| crystal | space group | system | method | remark | calculated band gap Eg [eV] |
|---|---|---|---|---|---|
| C₄H₆N₄O₃S₂ | P1̄ | 1 GPa | HISS | - | 4.93 |
| Mo₂ZnMgO₈ | P2 | - | r2SCAN | - | 2.72 |
| Al₄Co₅Ta | P4/mmm | 3 GPa | OFR2 | - | 0.00 |
| SnCoMg | P4/nmm | using the MgCoGe cell parameters | r2SCAN | - | 0.00 |
| Sn₂AuPdNi₂ | P4/nmm | - | HSE06 | - | 0.00 |
| Mg₃Au₄ | Immm | - | HSE06 | - | 0.00 |
| LiGe₂As₃ | Imm2 | - | HSE06 | doubtful | 0.37 |
| Bi₂O₂S | Pnnm | - | DD-r2SCANH | - | 1.57 |
| Hg₆S₅Te | R3 | - | HSE06 | - | 0.25 |
| V₂Ag₂MgBaO₈ | P3̄ | +0.8% [0001] uniaxial strain | HSE06 | - | 4.36 |
| TiHfCd₂O₆ | R3 | -1.5% [0001] uniaxial strain | DSH | - | 5.47 |
| Al₃Ga₃P₄Sb₂ | P3m1 | using the Ga₃Al₃P₄As₂ cell parameters | HSE06 | - | 0.75 |